Crystal, Symmetry, Method, "Mean linear thermal expansion coefficient at room temperature (full QHA, PBEsol) [×10⁻⁶ K⁻¹]"
CeCoSi2, Cmcm, "PBEsol, fully quasi-harmonic", 9.7
PaAs, Fm-3m, "PBEsol, fully quasi-harmonic", 6.4